r2SCAN with spin-orbit coupling, by independent particles and with the shift to G0W0's gap predicts that trigonal Mg₃Nb₆O₁₁ (P3̄m1) (gap: G0W0, wavelength: 589, thickness: 500) (remark: rough) has an absorption coefficient at 589 nm with SOC of 1.85 per μm.